When a Mn atom occupying a vanadium lattice site (Mn(V)) (site 1 of 3) in trigonal Ti5V3Al2N6 (space group No. 156) (16.7% Mn) is calculated with r2SCAN (remark: doubtful), the spin polarisation near the Fermi level is 9.01 %, the net spin moment of the cell is 4.362 μB and the largest spin moment on one atom is 3.833 μB. We ran BLYP on the (010) surface of monoclinic BaLa5Sb6 (space group No. 12) (20.8 Å film) (remark: doubtful: it includes the strain energy of another functional's geometry) and found that its surface energy is 0.7 J/m².